## Ta$_3$CS$_3$ (P2$_1$/m)
r²SCAN results
interband ε$_2$ at 3 eV: 9.2
interband ε$_2$ at 5 eV: 8.0

## BaNiPdAs$_2$ (I-4m2)
HSE06 results
calculated E$_{gap}$: 0.00 eV

## Tm$_2$OsB$_6$ (Pbam)
r²SCAN results
ρλ along the worst axis: 118 ×10⁻¹⁶ Ω m²

## Cu2CoCl4 (I-42m)
r2SCAN+U results
energy separation to the next valence band of the same spin: 0.00 eV

## ZnScInF$_6$ (P312)
r²SCAN results
m$_e$*: 0.72 m0

## TiW$_2$ (I4/mmm)
r²SCAN results
bare Drude plasma energy: 6.11 eV
smallest principal value of unscreened ħω_p: 4.37 eV
lowest-energy plasmon: 15.20 eV
α$_s$ (opaque sample): 39 %
luminous transmittance of a 10 nm thick film: 18 %
width of the photon-energy range with hyperbolic dispersion: 0.00 eV

## FeWO$_4$Cl (P4/nmm)
r2SCAN+U+rVV10 results
avg. Bader charge (Fe): 1.96 e
avg. Bader charge (W): 3.08 e
avg. Bader charge (O): -1.10 e
avg. Bader charge (Cl): -0.64 e

## Rb2MnSnTe4 (Fddd)
r2SCAN+rVV10 results
volume: 38.8 A^3/atom

## Li$_2$ZnGe (F-43m)
r²SCAN results
VB1–VB2 splitting: 0.00 eV

## CaGe$_2$NbO$_7$ (C2)
r²SCAN results
unsigned quadrupole coupling constant (QCC) of Ge: 28.7 MHz
Ge NQR frequency ν$_{NQR}$ (highest line): 4.49 MHz
EFG tensor eigenvalue V$_{zz}$ for Nb: 5.45 ×10²¹ V/m²
EFG asymmetry parameter η at the Nb site: 0.01
unsigned quadrupole coupling constant (QCC) of Nb: 42.1 MHz
Nb NQR frequency ν$_{NQR}$ (highest line): 7.02 MHz

## Rb$_2$KGdCl$_6$ (Fm-3m)
HSE06 results
calculated E$_{gap}$: 6.14 eV

## Co$_2$GeF$_8$ (P-1)
r2SCAN+U results
EFG tensor eigenvalue V$_{zz}$ for Co: 8.12 ×10²¹ V/m²
EFG asymmetry parameter η at the Co site: 0.72
unsigned quadrupole coupling constant (QCC) of Co: 82.4 MHz
Co NQR frequency ν$_{NQR}$ (highest line): 16.7 MHz
EFG tensor eigenvalue V$_{zz}$ for Ge: 2.37 ×10²¹ V/m²
EFG asymmetry parameter η at the Ge site: 0.25

## BaSn (I41/amd)
r²SCAN results
reflectance at a wavelength of 450 nm: 49 %
reflectance at a wavelength of 550 nm: 40 %
reflectance at a wavelength of 633 nm: 44 %
reflectance at a wavelength of 650 nm: 44 %

## Cs$_6$H$_2$BrF$_3$ (C2/m)
r2SCAN+rVV10 results
avg. Bader vol. (Cs): 38.8 Å^3
avg. Bader vol. (H): 22.2 Å^3
avg. Bader vol. (Br): 42.2 Å^3
avg. Bader vol. (F): 18.7 Å^3

## RaPa$_2$S$_6$ (P-31m)
r2SCAN+rVV10 results
avg. Bader charge (Ra): 1.62 e
avg. Bader charge (Pa): 2.37 e
avg. Bader charge (S): -1.06 e

## MgTi$_8$O$_{16}$ (P1)
r2SCAN+U results
m$_e$*: 2.50 m0

## Lu$_2$Au$_2$In (P4/mbm)
r²SCAN results
occupation n_5s per In atom: 1.2
mean energy of the filled indium 5s states measured from the Fermi level: -5.70 eV
occupation n_5p per In atom: 2.4
mean energy of the filled indium 5p states measured from the Fermi level: -2.57 eV

## Ca$_3$V$_2$O$_8$ (R-3m)
r²SCAN results
occupation n_3d per V atom: 3.0
mean energy of the filled vanadium 3d states measured from the valence band edge: -3.03 eV
occupation n_2p per O atom: 5.0
mean energy of the filled oxygen 2p states measured from the valence band edge: -1.92 eV

## EuCo$_2$P$_2$ (I4/mmm)
r²SCAN results
magnetization M: 1.63 μB/atom

## cubic Laves phase NpIr$_2$
r²SCAN results
volume-specific absorption cross-section σ$_{abs}$/V of a small sphere in H₂O (400–700 nm): 11 μm²/μm³
volume-specific absorption cross-section σ$_{abs}$/V of a small sphere in H₂O (700–1350 nm): 3.3 μm²/μm³

## ScMg3In4 (I4/mmm)
r²SCAN results
Sc 3d partial density of states at the Fermi level per eV per Sc atom: 0.95
In 5s partial density of states at the Fermi level per eV per In atom: 0.081
In 5p partial density of states at the Fermi level per eV per In atom: 0.39

## Ba2As2S5 (Pca21)
r2SCAN+rVV10 results
m$_e$*: 0.44 m0

## Sr4As2Se (Fd-3m)
r2SCAN+rVV10 results
distance to the convex hull: 127 meV atom⁻¹
cohesive energy: 3.90 eV/atom
density: 3.57 g cm⁻³

## Rb$_3$VOF$_5$ (I4mm)
r2SCAN+U results
m$_n$* parallel to the (001) plane: 15 m0
m$_e$* along c: 9.1 m0